DFT results

one CO2 molecule on free-standing monolayer h-BN with a triangular 16-atom hole (ten B and six N) whose 12 rim atoms are replaced by O, the relaxed defect's two sides differ, and one is called the upper; RPBE-D3(0) on r2SCAN+rVV10 geometries (remark: r2SCAN+rVV10 missed its lab check on the few such cases measured); adsorption energy (in its physisorption well on the way in from above, negative if bound): -0.222 eV
adsorbate-free GaAs(001)-β2(2×4), reaction InCl(g) → InCl* (adsorption of a growth species), surface cell area 2.55 nm²; ωB97M-V//r2SCAN+rVV10 (remark: not checked against measurements); adsorption energy (negative if bound): -1.50 eV
atomic B on the Si-terminated hexagonal MoSi2(10-11) surface, most favorable site, 1.4 B atoms nm⁻²; rev-vdW-DF2 (remark: this method missed its lab check on pure metals); adsorption energy (B taken from gaseous BH3 minus 3/2 H2, negative if exothermic): -0.88 eV